Compound  Space group  Case  Method  Remark  Result
interfacial Ag replacing Cu in the CSL-matched θ-CuAl2/TiN (001)/(001) interface with Al-terminated θ-CuAl2  -  area per solute 0.72 nm², supercell with 1:4 surface cells, rotation angle 0°, in-plane strains in TiN of 0.3% and 0.3%  RPBE  the same calculation in r2SCAN missed its lab check; an idealized interface, with no sites tried inside the TiN  Rice-Wang change in cleavage work per impurity atom (negative when embrittling), impurity left on the CuAl2 side of the cleaved interface -0.18 eV
MgF2  P42/mnm  rutile-type structure, in shear on (010) along [001], other stresses relaxed  r2SCAN  -  E_strain at shear strain γ = 21% 81.6 meV atom⁻¹; E_strain at shear strain γ = 24.5% 109.0 meV atom⁻¹; E_strain at shear strain γ = 28% 139.3 meV atom⁻¹; E_strain at shear strain γ = 31.5% 171.9 meV atom⁻¹; E_strain at shear strain γ = 35% 206.4 meV atom⁻¹; E_strain at shear strain γ = 37.1% 228.0 meV atom⁻¹